DFT results

crystal & case & functional & remark & result \\
\hline
Ag-for-Nb substitution in amorphous Ni60Nb40 & sample mean, one value per site & RPBE on r2SCAN geometries & the same calculation in r2SCAN missed its lab check; a learned potential made the glass; only 2 sites gave a value; sites were chosen for an easy hop of the host's atom & difference in vacancy-mediated diffusion activation energy from Nb self-diffusion, taken as barrier difference less vacancy binding energy -0.13 eV \\
the reaction RuF5* → RuF4* + F* on Ru/Si-terminated CsCl-type RuSi(110) precovered with 14.4 Si per nm² & 0.97 nm² cell & harmonic transition-state theory on r2SCAN+rVV10//rev-vdW-DF2 & the same calculation in rev-vdW-DF2 missed its lab check on clean surfaces' barriers; no saddle was found on the path; may be too fast, as any rise to the separated fragments isn't counted; further bonds break past the saddle & log₁₀ of the surface reaction probability per collision from the gas phase at 300 °C 0.0 \\
wurtzite AlN & Hg_Al, charge 0, spin 1/2, about C3v symmetry, nucleus: N with 4 Al at 1.91 to 1.92 Å, 5.25 Å from the atom with the most spin & HSE & - & smallest-magnitude principal value of the ¹⁴N hyperfine tensor 3.37 MHz; ¹⁴N A-tensor eigenvalue of intermediate magnitude 3.37 MHz; largest-magnitude principal component of the nitrogen-14 hyperfine interaction 7.62 MHz; core-polarization correction to the ¹⁴N Fermi-contact hyperfine coupling -1.33 MHz \\
gaseous Cu(acac)(thf) & name: (acetylacetonato)(tetrahydrofuran)copper & ωB97X-D3(BJ) & - & Hirshfeld atomic charge of Cu 0.31 e; Hirshfeld partial charge on the acetylacetonate (acac) group -0.48 e; Hirshfeld fragment charge, THF 0.17 e \\